## rock-salt CaO (Fm-3m)
DFT (r2SCAN) results
density: 3.38 g/cm³
energy above competing phases: -965 meV/atom
cohesive energy: 5.68 eV/atom
expt.: density = 3.32 g/cm³ (293 K, approximate), cohesive energy = 1062 kJ/mol (standard enthalpy of atomisation)